Computed values

## O on 2 ML Pd/Pt(111)
RPA (VASP) results
O adatom adsorption energy (1/4 ML): -1.19 eV

## oxygen on a monolayer of Al on Rh(111)
r2SCAN (VASP, four layers) results
O adatom adsorption energy (1/4 ML): -4.89 eV
ΔΦ at 1/4 ML: 0.24 eV